Simulation summary

| compound | space group | functional | result | measured |
|---|---|---|---|---|
| titanium technetium nitride TiTcN | P4/mmm | r2SCAN | density 7.92 g cm⁻³; E_coh 6.52 eV/atom; density of states at the Fermi level 0.404 per eV per atom | - |
| ordered BaTa0.5Nb0.5O3 | Fm-3m | r2SCAN+rVV10 | density 7.84 g cm⁻³; decomposition energy (negative if stable) 12 meV/atom; E_coh 6.88 eV/atom; density of states at the Fermi level 0.25 per eV per atom | - |
| scandium osmium boride ScOs2B | Cmcm | r2SCAN | density 13.70 g cm⁻³; decomposition energy (negative if stable) 124 meV/atom; E_coh 7.02 eV/atom; density of states at the Fermi level 0.32 per eV per atom | - |
| CsAgCuTaTe4 | Ama2 | r2SCAN | density 5.86 g cm⁻³; decomposition energy (negative if stable) -4 meV/atom; E_coh 3.64 eV/atom | - |
| titanium indium boride Ti2InB2 | P-6m2 | r2SCAN | density 5.97 g cm⁻³; decomposition energy (negative if stable) -24 meV/atom; E_coh 5.61 eV/atom; density of states at the Fermi level 0.27 per eV per atom | - |
| Al2B2O7Sr | P6_322 | r2SCAN | density 2.73 g cm⁻³; E_coh 6.50 eV/atom | - |
| Pr4BiPdTe3 | R3m | r2SCAN+rVV10 | density 7.53 g cm⁻³; decomposition energy (negative if stable) 62 meV/atom; density of states at the Fermi level 0.46 per eV per atom | - |
| barium gallium telluride BaGa4Te7 | Pmn2_1 | r2SCAN+rVV10 | density 5.53 g cm⁻³; decomposition energy (negative if stable) 24 meV/atom; E_coh 3.34 eV/atom | - |
| TlCu3In6SiTe13 | P1 | r2SCAN+rVV10 | density 5.78 g cm⁻³; decomposition energy (negative if stable) 38 meV/atom; E_coh 3.15 eV/atom | - |
| hexagonal lithium peroxide | P6_3/mmc | r2SCAN+rVV10 | density 2.42 g cm⁻³; decomposition energy (negative if stable) -46 meV/atom; E_coh 3.80 eV/atom | density 2.297 g/cm³ |
| silver lead tin phosphide Ag3Pb2Sn3P6 | I-43m | r2SCAN | density 6.39 g cm⁻³; E_coh 3.20 eV/atom | - |
| AuCl6CsSi2 | Pa-3 | r2SCAN | density 3.29 g cm⁻³; decomposition energy (negative if stable) 23 meV/atom; E_coh 3.46 eV/atom | - |
| Co-Ni compound CoNi | Pmma | r2SCAN | density 9.19 g cm⁻³; decomposition energy (negative if stable) -9 meV/atom; E_coh 4.71 eV/atom; density of states at the Fermi level 0.55 per eV per atom | - |
| SrCaCr(PO4)2 | P-1 | r2SCAN+U | density 3.73 g cm⁻³; decomposition energy (negative if stable) 34 meV/atom | - |
| SeTeW | P-3m1 | r2SCAN+rVV10 | density 9.35 g cm⁻³; decomposition energy (negative if stable) 51 meV/atom; E_coh 4.82 eV/atom | - |
| B12Ge3Li2 | P4_2/mmc | r2SCAN | density 3.69 g cm⁻³; decomposition energy (negative if stable) 207 meV/atom; E_coh 5.21 eV/atom | - |